Simulation summary

Compound, Symmetry, Theory, Remark, "Near-Fermi-level density of states (DOS, window half-width ≈ 0.2 eV) [states/eV per atom]"
HfPo, "P6₃/mmc, hexagonal", N12, "doubtful: the average over energy may be far from the value at the Fermi level itself, and can even change the other way", 0.512
Sr2Zn7Al, P-4m2, LDA, -, 0.479